{"formula": "In2GaAlAs3P", "sg": "Cm", "xc": "r²SCAN", "computed VBM–CBM gap [eV]": 1.0}